DFT results

When the vacancy-hydrogen pair (V$_\text{O}$–H$_\text{i}$) in tetragonal zirconium silicate (#141) (charge -1, atom: O with 1 Si at 1.62 Å and 2 Zr at 2.25 to 2.34 Å, 4.1 Å from the defect) is calculated with r2SCAN ΔSCF (remark: such values missed their lab check), the O 1s core-level binding energy shift from the defect-free crystal is -0.73 eV, the O 1s initial-state CLS vs. defect-free bulk is -0.67 eV and the final-state term of the O 1s CLS (referenced to the defect-free bulk) is -0.06 eV.
We ran PBEsol ΔSCF on HSE06 geometries on an O atom (bonded to 2 Al at 1.83 to 1.85 Å and 1 Ga at 2.02 Å; 4.4 Å from the defect's centre; 1.0 Å into the amorphous Al2O3 from the interface) at an O vacancy (charge +2; 0.8 Å into the β-Ga2O3 from the interface) in a stack of a-Al$_{2}$O$_{3}$/β-Ga$_{2}$O$_{3}$($\bar{2}$01) (remark: atoms' shifts narrowly missed their lab check; one small model of the interface; the glass has partly ordered; includes a wider rearrangement of the stack; includes this model's interface dipole) and found that its O 1s binding-energy shift (ΔE$_{B}$) with respect to the average line in the β-Ga$_{2}$O$_{3}$ without the defect is 0.86 eV, its initial-state part of the O 1s shift (relative to the mean line inside the β-Ga2O3 without the defect) is 0.44 eV and its final-state (screening) part of the O 1s shift (relative to the mean line inside the β-Ga2O3 without the defect) is 0.42 eV.
When an O atom (in C4MoO4; bonded to C, and to 3 Ti of the surface; one of 3 alike) of reacted Mo(CO)6 (split into C4MoO4 (on Ti), C (on Ti), O (on Ti) and CO (on Ti)) on clean Ti(0001) (coverage = 0.84/nm2) is calculated with PBEsol ΔSCF on r2SCAN+rVV10 geometries (remark: not checked against measurements; other products may be lower), the O 1s XPS chemical shift (work function of the adsorbate-free surface added) from O bound to C in gas-phase molybdenum hexacarbonyl is -3.00 eV.
When an O atom (in ClHOSb; bonded to H and Sb; accepting an H bond from O, donating an H bond to O) of the adsorbed product of the step O-SbCl2* + H2O → O-SbCl(OH)* + HCl (earlier: SbCl3 binds at O-H and loses Cl as HCl) on hydroxylated α-cristobalite SiO$_{2}$(101) (single silanols, 4.9 OH/nm²) (coverage = 0.61/nm2) is calculated with r2SCAN ΔSCF on r2SCAN+rVV10 geometries (remark: not checked against measurements; the product may have lower forms; less sure, as electrons probably drifted into a level that the hole pulls down), the oxygen 1s core-electron binding energy shift (ΔCEBE) from O bonded to 2 H in gaseous H$_{2}$O is -1.99 eV and the final-state effect on the O 1s core-electron binding energy shift from O bonded to 2 H in gaseous H$_{2}$O is -2.78 eV.
We ran LAK ΔSCF on r2SCAN geometries on an O atom (neighbours Ga at 1.80 Å (which has 4 O), Zn at 1.89 Å (4 O), Zn at 1.95 Å (3 O); 2.41 Å from the defect) at an O vacancy holding one H (charge +1; as H on metal; the missing O was bonded to 1 In, 1 Ga and 1 Zn; nearest metals Ga at 2.1 Å, Zn at 2.1 Å, In at 2.7 Å, Ga at 2.7 Å and Zn at 3.1 Å) in In-Ga-Zn oxide (amorphous, 1:4:1 metal atomic ratio) (remark: not checked against measurements; a learned potential made the glass; without the cell's charged background, about 0.2 eV higher per unit of positive charge) and found that its O 1s core-level binding energy shift relative to the O average in the defect-free film is -0.47 eV.
We ran r2SCAN ΔSCF on HSE06 geometries on an O atom (bonded to 1 Ga at 1.80 Å, 1 In at 2.07 Å and 1 Zn at 2.16 Å; 4.2 Å from the defect's centre; 5.0 Å into the amorphous InGaZnO4 from the interface) at C on O's site with added H (charge +7; 2.8 Å into the amorphous InGaZnO4 from the interface) in a stack of amorphous Al2O3 on amorphous InGaZnO4 (remark: atoms' shifts narrowly missed their lab check; one small model of the interface; includes a wider rearrangement of the stack; an unsure alignment; atoms move off their sites) and found that its O 1s XPS peak shift toward higher binding energy from the average position inside the amorphous InGaZnO$_{4}$ before the defect is introduced is 0.66 eV.
When an O atom (neighbours Ga at 1.81 Å (which has 4 O), Zn at 1.90 Å (4 O), Zn at 2.00 Å (3 O); 3.02 Å from the defect) at an O vacancy (charge 0; the missing O was bonded to 2 In, 1 Ga and 1 Zn; nearest metals Zn at 1.4 Å, In at 1.8 Å, In at 2.3 Å, Ga at 2.7 Å and Ga at 3.8 Å) in amorphous In-Ga-Zn oxide (In:Ga:Zn = 2:3:1) is calculated with HSE06 ΔSCF on r2SCAN geometries (remark: not checked against measurements; a learned potential made the glass), the O 1s core-level binding energy shift relative to the O average in the defect-free film is -0.34 eV.
We ran LAK ΔSCF on r2SCAN geometries on an O atom (neighbours Zn at 1.90 Å (which has 3 O), Zn at 1.94 Å (4 O), Zn at 1.98 Å (4 O), Zn at 2.03 Å (4 O); 3.02 Å from the defect) at an O vacancy (charge 0; the missing O was bonded to 1 In and 3 Zn; nearest metals In at 2.1 Å, Zn at 2.2 Å, Zn at 2.5 Å, Zn at 2.7 Å and Zn at 3.1 Å) in indium zinc oxide (amorphous, 1 In per 5 Zn) (remark: not checked against measurements; a learned potential made the glass; it may ionize in a larger cell) and found that its O 1s core-level binding energy shift relative to the O average in the defect-free film is 0.41 eV.
When the O atom (of those within 4 Å) whose 1s level changes most at an O vacancy (charge +2) in underdense amorphous InGaZnO$_{4}$ of density 5.53 g/cm³ is calculated with r2SCAN ΔSCF (remark: not checked against measurements; a learned potential made the glass; without the cell's charged background, about 0.2 eV higher per unit of positive charge; some sites include a lasting rearrangement of the glass), the mean shift in O 1s core-electron binding energy (ΔCEBE) across 33 sites, measured from the oxygen average in the defect-free film is 0.44 eV, the minimum ΔE$_{B}$(O 1s) over 33 sites, referenced to the mean for O in the defect-free film is -0.92 eV, the O 1s core-level shift (CLS) from the mean O 1s BE of the defect-free film, maximum across 33 sites is 1.53 eV and the chemical shift of the O 1s binding energy with respect to its average in the defect-free film, averaged over the 3 O atoms bound to 1 Ga and 3 Zn is 0.77 eV.
We ran LAK ΔSCF on r2SCAN geometries on an O atom (neighbours Ga at 1.82 Å (which has 5 O), Ga at 1.82 Å (4 O), Zn at 1.98 Å (4 O); 2.67 Å from the defect) at interstitial H (charge -1; as H on metal; nearest metals Ga at 1.5 Å, Zn at 2.4 Å, Ga at 2.5 Å, Ga at 2.9 Å and Ga at 3.3 Å) in amorphous Ga-Zn oxide (Ga:Zn = 2:1) (remark: not checked against measurements; a learned potential made the glass; usually not the lowest form at this charge; without the cell's charged background, about 0.2 eV higher per unit of positive charge) and found that its O 1s core-level binding energy shift relative to the O average in the defect-free film is -0.21 eV.
When an O atom (neighbours In at 2.08 Å (which has 5 O), In at 2.18 Å (5 O), In at 2.24 Å (6 O), In at 2.53 Å (6 O); 1.98 Å from the defect) at an O vacancy (charge +2; the missing O was bonded to 3 In; nearest metals In at 2.0 Å, In at 2.0 Å, In at 2.2 Å, In at 3.4 Å and In at 3.4 Å) in amorphous In-Zn oxide (In:Zn = 2:1) is calculated with HSE06 ΔSCF on r2SCAN geometries (remark: not checked against measurements; a learned potential made the glass; without the cell's charged background, about 0.2 eV higher per unit of positive charge), the O 1s core-level binding energy shift relative to the O average in the defect-free film is 0.19 eV.
We ran PBEsol ΔSCF on r2SCAN geometries on the sodium-vacancy pair (Na$_\text{Sn}$–V$_\text{O}$) in α-tin monoxide (charge +1, atom: O with 3 Sn at 2.13 to 2.18 Å and 1 Na at 2.27 Å, 2.3 Å from the defect) (remark: such values missed their lab check) and found that its O 1s core-level binding energy shift from the defect-free crystal is -0.05 eV.
When an O atom (bonded to 1 Si at 1.61 Å and 1 As at 1.83 Å with an angle of 114°; bonded to the added As; 3.0 Å into the amorphous SiO2 from the interface at the Si face (0001) of 4H-SiC) at a Si dangling bond (backed by three O) with As in place of the Si (charge 0; 4.7 Å into the amorphous SiO2 from the interface at the Si face (0001) of 4H-SiC) in a stack of SiO2 on the polar faces of 4H-SiC is calculated with HSE06 ΔSCF (remark: atoms' shifts narrowly missed their lab check; one small model of the interface), the O 1s XPS peak shift toward higher binding energy from the average position inside the amorphous SiO$_{2}$ before the defect is introduced is -0.78 eV.
When the yttrium-yttrium pair (Y$_\text{Zr}$–Y$_\text{Zr}$) in monoclinic zirconia (charge 0, atom: O with 1 O at 1.49 Å, 1 Zr at 2.21 Å and 1 Y at 2.23 Å, 2.2 Å from the defect) is calculated with HSE06 ΔSCF on r2SCAN geometries (remark: such values missed their lab check), the O 1s binding energy shift with respect to the corresponding site in the pristine bulk is 2.66 eV and the O 1s core-level binding energy shift relative to the average over O sites in the perfect crystal is 2.41 eV.
When an O atom (neighbours Ga at 1.82 Å (which has 4 O), In at 2.08 Å (6 O), In at 2.13 Å (5 O)) in amorphous In-Ga-Zn oxide (In:Ga:Zn = 3:1:1) (defect-free, quenched sample 6) is calculated with HSE06 ΔSCF on r2SCAN geometries (remark: not checked against measurements; a learned potential made the glass), the O 1s core-level binding energy shift relative to the O average in the defect-free film is -0.05 eV.
We ran HSE06 ΔSCF on an O atom (bonded to 2 Si at 1.58 to 1.68 Å with an angle of 159°; 2.6 Å from the defect's centre; 0.6 Å into the amorphous SiO2 from the interface) at a regular Si-Si bond with added F (charge +1; 0.2 Å into the amorphous SiO2 from the interface) in a stack of SiO2 on Si(001) (remark: atoms' shifts narrowly missed their lab check; one small model of the interface) and found that its O 1s core-level shift relative to the same atom in the defect-free structure is 1.39 eV.
When an O atom (bonded to 2 Hf at 2.02 to 2.06 Å and 1 Mg at 2.06 Å; bonded to the added Mg; 4.5 Å into the monoclinic HfO2(010) from the electrode's outer plane) at Mg on Hf's site (3.2 Å into the monoclinic HfO2(010) from the electrode's outer plane) in a stack of monoclinic-phase HfO$_{2}$(010) capacitor with Mo(110) electrodes and 5.6 excess O atoms per nm² is calculated with LAK ΔSCF on r2SCAN geometries (remark: atoms' shifts narrowly missed their lab check; one small model of the interface), the O 1s core-level shift relative to the same atom in the defect-free structure is -0.53 eV.
When an O atom (bonded to 3 Al at 1.74 to 1.84 Å; 3.3 Å from the defect's centre; 1.4 Å into the amorphous Al2O3 from the interface at the N face (000-1) of Al0.25Ga0.75N) at an N dangling bond (backed by two Ga and one Al) with O in place of the N (charge 0; 1.2 Å into the Al0.25Ga0.75N from the interface at the N face (000-1) of Al0.25Ga0.75N) in a stack of Al2O3 on Al0.25Ga0.75N(0001) is calculated with PBEsol ΔSCF on HSE06 geometries (remark: atoms' shifts narrowly missed their lab check; one small model of the interface; the glass has partly ordered), the O 1s core-level shift relative to the same atom in the defect-free structure is -0.07 eV, the O 1s core-level shift in the initial-state approximation, with respect to the same atom in the absence of the defect is -0.12 eV and the core-hole screening contribution to the O 1s shift with respect to the same atom in the absence of the defect is 0.05 eV.
When an O atom (bonded to 2 O) of intact adsorbed O3 on clean Cu(100) (coverage = 0.99/nm2) is calculated with r2SCAN ΔSCF on r2SCAN+rVV10 geometries (remark: not checked against measurements; at best metastable, as a reacted form is lower), the core-level O 1s binding-energy shift (relative to O bonded to 2 O in gaseous O3, after adding the adsorbate-free surface's work function) is -10.45 eV, the initial-state part of the O 1s shift (relative to O bonded to 2 O in gaseous O3, after adding the adsorbate-free surface's work function) is -5.46 eV and the final-state (screening) part of the O 1s shift (relative to O bonded to 2 O in gaseous O3, after adding the adsorbate-free surface's work function) is -4.99 eV.
We ran HSE06 ΔSCF on r2SCAN geometries on an O atom (neighbours In at 2.11 Å (which has 5 O), In at 2.14 Å (5 O), In at 2.33 Å (6 O), In at 2.39 Å (6 O); 2.53 Å from the defect) at an O vacancy (charge +2; the missing O was bonded to 3 In; nearest metals In at 2.3 Å, In at 2.3 Å, In at 2.6 Å, In at 3.0 Å and In at 3.5 Å) in In$_{2}$O$_{3}$ in the amorphous phase (remark: not checked against measurements; a learned potential made the glass; includes a lasting rearrangement of the glass; without the cell's charged background, about 0.2 eV higher per unit of positive charge) and found that its O 1s core-level binding energy shift relative to the O average in the defect-free film is 0.19 eV.
We ran PBEsol ΔSCF on r2SCAN+rVV10 geometries on a surface O atom (bonded to 3 La, and to C of the adsorbate; 0.4 Å above the adsorbate-free surface's top heavy atom) beside intact adsorbed hexafluoroacetylacetone (enol) on pristine hexagonal La$_{2}$O$_{3}$(0001) (coverage = 0.83/nm2) (remark: its lab check passed, but had no case like this; the substrate's O line converged slowly; a little less sure, as it converged slowly) and found that its binding energy offset of the oxygen 1s photoemission peak from the substrate's own peak is 2.37 eV.
When an O atom (bonded to 2 Hf at 2.06 to 2.36 Å and 2 Zr at 2.14 to 2.28 Å; 2.4 Å from the defect's centre; 5.4 Å into the orthorhombic Hf0.5Zr0.5O2 from the interface) at an O vacancy (charge +1; spin moment 1 μB; 4.5 Å into the orthorhombic Hf0.5Zr0.5O2 from the interface) in a stack of o-Hf$_{0.5}$Zr$_{0.5}$O$_{2}$(100)/a-SiO$_{2}$ heterostructure is calculated with PBEsol ΔSCF on HSE06 geometries (remark: atoms' shifts narrowly missed their lab check; one small model of the interface; the alloy is an ordered stand-in; the mean of any spin-split line), the O 1s core-level binding-energy shift relative to the mean line inside the defect-free orthorhombic Hf$_{0.5}$Zr$_{0.5}$O$_{2}$ is 0.37 eV.
We ran r2SCAN ΔSCF on r2SCAN+rVV10 geometries on an O atom (in OS; bonded to S) of reacted SOCl2 (split into ClOS (on Ir and O) and Cl (on Ir)) on O-covered Ir(111) (0.25 ML, fcc sites, 2×2) (coverage = 0.98/nm2) (remark: not checked against measurements; other products may be lower) and found that its BE(O 1s) + Φ(adsorbate-free surface) − BE(O 1s, O bonded to S in SOCl$_{2}$ gas) is -2.73 eV, its O 1s BE shift, initial-state part (adsorbate-free surface WF added, reference: O bonded to S in gas-phase SOCl$_{2}$) is 0.13 eV and its O 1s BE shift due to final-state effects, referenced to O bound to S in SOCl$_{2}$ vapor (WF of the adsorbate-free surface added to the BE) is -2.86 eV.
We ran PBEsol ΔSCF on HSE06 geometries on an O atom (bonded to 4 In at 2.10 to 2.17 Å; 3.0 Å from the defect's centre; 2.4 Å into the amorphous In2O3 from the interface) at an O vacancy with added N (charge -1; at the interface) in a stack of amorphous HfO2 on amorphous In2O3 (remark: atoms' shifts narrowly missed their lab check; one small model of the interface) and found that its O 1s core-level shift relative to the same atom in the defect-free structure is -0.22 eV, its O 1s core-level shift in the initial-state approximation, with respect to the same atom in the absence of the defect is -0.22 eV and its core-hole screening contribution to the O 1s shift with respect to the same atom in the absence of the defect is 0.00 eV.
We ran r2SCAN ΔSCF on r2SCAN+rVV10 geometries on an O atom (in C4H10O3P; bonded to H and P; donating an H bond to O) of reacted BuPO3H2 (split into C4H10O3P (on Hf) and H (on O)) on amorphous HfO2 with 6.7 OH per nm² (coverage 0.42 per nm²) (remark: not checked against measurements; one small patch, and a learned potential made the glass; other products may be lower) and found that its core-level O 1s binding-energy shift (relative to O bonded to H and P in gaseous BuPO3H2) is -2.51 eV, its initial-state part of the O 1s shift (relative to O bonded to H and P in gaseous BuPO3H2) is -1.14 eV and its final-state (screening) part of the O 1s shift (relative to O bonded to H and P in gaseous BuPO3H2) is -1.37 eV.
We ran r2SCAN ΔSCF on an O atom (bonded to 4 Hf at 2.12 to 2.21 Å; 2.6 Å from the defect's centre; 4.6 Å into the monoclinic HfO2(001) from the electrode's outer plane) at an O vacancy (2.0 Å into the monoclinic HfO2(001) from the electrode's outer plane) in a stack of monoclinic HfO2(001) between TaN(001) electrodes (remark: atoms' shifts narrowly missed their lab check; one small model of the interface; the stack has a lower, rebuilt form; atoms move off their sites; the shift's zero is unsure by a few tenths of an eV) and found that its ΔBE(O 1s) vs. the defect-free m-HfO$_{2}$(001) mean at 3–5.5 Å from the metal is 0.62 eV.
When an O atom (bonded to 1 Si at 1.59 Å and 1 Hf at 1.97 Å with an angle of 129°; 3.0 Å from the defect's centre; 0.3 Å into the amorphous SiO2 from the SiO2/HfO2 interface nearest the channel's upper face) at an O vacancy (charge 0; 0.9 Å into the amorphous HfO2 from the SiO2/HfO2 interface nearest the channel's upper face) in a stack of film of HfO$_{2}$ on SiO$_{2}$-covered Si(110) is calculated with r2SCAN ΔSCF on HSE06 geometries (remark: atoms' shifts narrowly missed their lab check; one small model of the interface), the O 1s core-level shift relative to the mean binding energy inside the defect-free amorphous SiO$_{2}$ on the channel's upper face is -1.52 eV.
We ran r2SCAN ΔSCF on an O atom (neighbours Ga at 1.90 Å (which has 4 O), Ga at 1.93 Å (4 O), Ga at 2.21 Å (5 O), In at 2.22 Å (6 O)) in In-Ga-Zn oxide (amorphous, 3:2:1 metal atomic ratio) (defect-free quenched configuration #4) (remark: not checked against measurements; a learned potential made the glass) and found that its O 1s core-level binding energy shift relative to the O average in the defect-free film is 0.66 eV.
When an O atom (bonded to 3 Al at 1.83 to 1.85 Å; 2.3 Å from the defect's centre; 2.7 Å into the amorphous Al2O3 from the interface) at an O vacancy (charge 0; 2.8 Å into the amorphous Al2O3 from the interface) in a stack of Al$_{2}$O$_{3}$/Si(001) is calculated with PBEsol ΔSCF on HSE06 geometries (remark: atoms' shifts narrowly missed their lab check; one small model of the interface), the O 1s XPS peak shift toward higher binding energy from the average position inside the amorphous Al$_{2}$O$_{3}$ before the defect is introduced is -0.21 eV, the initial-state contribution to the O 1s core-level shift relative to the mean line position inside defect-free amorphous Al$_{2}$O$_{3}$ is 0.29 eV and the core-hole screening part of the oxygen 1s XPS peak shift from the mean position inside the defect-free amorphous Al$_{2}$O$_{3}$ layer is -0.50 eV.
When an O atom (bonded to 2 Al at 1.84 to 1.96 Å and 1 In at 2.21 Å; 2.0 Å from the defect's centre; 0.5 Å into the amorphous Al2O3 from the interface) at an O vacancy (charge 0; 0.1 Å into the amorphous Al2O3 from the interface) in a stack of amorphous Al$_{2}$O$_{3}$ on cubic bixbyite In$_{2}$O$_{3}$(001) is calculated with r2SCAN ΔSCF on HSE06 geometries (remark: atoms' shifts narrowly missed their lab check; one small model of the interface; includes a wider rearrangement of the stack), the O 1s core-level shift relative to the same atom in the defect-free structure is 0.80 eV.
We ran HSE06 ΔSCF on r2SCAN+rVV10 geometries on an O atom (bonded to H and C; donating an H bond to O) of intact adsorbed acetylacetone (enol) on OH-terminated α-Al$_{2}$O$_{3}$(1$\bar{1}$02) with terminal and bridging OH densities of 4.1 and 4.1 nm⁻², respectively (coverage = 0.82/nm2) (remark: not checked against measurements; at best metastable, as a reacted form is lower) and found that its O 1s BE shift vs. O bound to H and C in Hacac vapor is -0.42 eV.
We ran HSE06 ΔSCF on r2SCAN geometries on an O atom (neighbours Zn at 2.01 Å (which has 5 O), Zn at 2.02 Å (4 O), Zn at 2.12 Å (4 O), In at 2.21 Å (5 O)) in In-Ga-Zn oxide (amorphous, 5:1:6 metal atomic ratio) (defect-free quenched configuration #7) (remark: not checked against measurements; a learned potential made the glass) and found that its O 1s core-level binding energy shift relative to the O average in the defect-free film is -0.19 eV.